Simulation summary

F adlayer on the Si-terminated C54 TiSi₂(111) surface, 1.36 nm² cell; rev-vdW-DF2 (remark: the surface itself rearranges; at best metastable in rev-vdW-DF2; lies above a mixture of thinner and denser layers in rev-vdW-DF2; may be far too high, as forms that rebuild the surface were set aside); surface work function at 13.2 adsorbates/nm²: 6.10 eV; average Bader charge per adsorbate at a coverage of 13.2 nm⁻²: -0.85 e
adlayer of acac on Si-terminated CoSi2(111), 1.49 nm² cell, acac: acetylacetonate; rev-vdW-DF2 (remark: the surface itself rearranges; the thin slab's top layer has slid); surface work function at 4.7 adsorbates/nm²: 3.57 eV; average Bader charge per adsorbate at a coverage of 4.7 nm⁻²: -0.96 e; surface work function at 5.4 adsorbates/nm²: 4.48 eV; average Bader charge per adsorbate at a coverage of 5.4 nm⁻²: -0.87 e
niobium metal (Nb) (Im-3m), unsupported 0.5-nm-thick nanosheet with (100) faces, made, 3 atomic layers; RPBE on rescaled r2SCAN geometries (remark: this method missed its lab check on elements' work functions); work function: 3.49 eV
aluminum (Al) (Fm-3m), unsupported 1.38-nm-thick nanosheet with (111) faces, made, 6 atomic layers; PBEsol on rescaled r2SCAN geometries (remark: this method missed its lab check on elements' work functions); work function: 4.10 eV